{"compound": "Co5Pt2Pd", "space_group": "R3m", "system": "FM state", "method": "optPBE-vdW", "net moment [μB per atom]": 1.2}
{"compound": "Na2VS2F", "space_group": "C2/m", "system": "at a pressure of 8 GPa", "method": "hybrid DFT (HSE06)", "remark": "doubtful: it relaxed to a cell whose proportions differ from the given one's by over 8%", "net moment [μB per atom]": 0.0}
{"compound": "PuGa", "space_group": "I4/mmm", "method": "r2SCAN+SOC", "net moment [μB per atom]": 2.6}
{"compound": "BaCuCrAs2", "space_group": "I-4m2", "system": "↑↑↓", "method": "WC", "net moment [μB per atom]": 0.1}
{"compound": "MnNi5P", "space_group": "P4/mmm", "method": "DFT (PBEsol)", "net moment [μB per atom]": 0.6}
{"compound": "CoFe", "space_group": "Pmma", "method": "HSE12", "remark": "not the ground state", "net moment [μB per atom]": 2.4, "measured": "CoFe (CuZn type, Pm-3m): saturation moment per atom 2.35 μB (0 K, ordered state)"}
{"compound": "CrNbN2", "space_group": "Cm", "method": "OFR2", "net moment [μB per atom]": 0.0}
{"compound": "VAu4", "space_group": "C2/m", "system": "+3.6% [010]/[100] shear strain", "method": "DFT (r2SCAN)", "net moment [μB per atom]": 0.0, "measured": "unstrained VAu4 (I4/m): saturation moment per atom 0.2 μB (approximate, one of several experimental values)"}